CaH₂ (calcium dihydride) (Fm3̄m, No. 225), initial structure: fluorite / r²SCAN / energy relative to the rutile structure: -97.51 meV/atom